First-principles data

gaseous SiMe2Et, name: ethyldimethylsilicon by ωB97M-V without VV10//ωB97X-D3(BJ) (remark: not checked against measurements) => orientationally averaged static electronic polarizability 12.6 Å3
gaseous AsH2(SiMe3), name: (trimethylsilyl)arsine by ωB97M-V without VV10//ωB97X-D3(BJ) (remark: not checked against measurements) => orientationally averaged static electronic polarizability 14.9 Å3
gaseous HfOF2, name: difluorooxohafnium by ωB97M-V without VV10//ωB97X-D3(BJ) (remark: not checked against measurements) => orientationally averaged static electronic polarizability 5.36 Å3
gaseous NbO(NH2)2, name: diamidooxoniobium by ωB97M-V without VV10//ωB97X-D3(BJ) (remark: not checked against measurements) => orientationally averaged static electronic polarizability 9.93 Å3